Computed values

The band of the symmetric C-H stretch of CH3 bonded to C (mixed with the antisymmetric C-H stretch of CH2 bonded to C and N; the higher in wavenumber of 2 such; one mode per cell) at the reacting site before the step (O)2Hf(NEtMe)2* + H2O → (O)2Hf(NEtMe)(OH)* + HNEtMe (earlier: Hf(NEtMe)4 binds at O-H and loses NEtMe as HNEtMe, then the grafted group loses NEtMe as HNEtMe to another O-H) on SiO2 (amorphous, surface OH: 4.1 nm⁻²) (A_cell = 1.5 nm²) was studied in rev-vdW-DF2 (remark: such values missed their lab check in r2SCAN+rVV10; one small patch, and a learned potential made the glass), where its harmonic normal-mode frequency equals 2944 cm⁻¹.